DFT results

Crystal & Space group & System & Theory & m$_e$* [m_0] \\
\hline
rhombohedral perovskite lanthanum aluminate & - & +0.8% isotropic strain within the (0001) plane & optB88-vdW & 0.94 \\
BST50 & I4mm, #107 & shear strain of +1.5% between the [001] and [100] directions & DFT (PBEsol) & 0.75 \\
orthorhombic silicon diselenide & Ibam, #72 & - & r²SCAN+rVV10 & 0.65 \\
zinc-blende aluminum phosphide & - & - & r2SCAN meta-GGA & 0.32 \\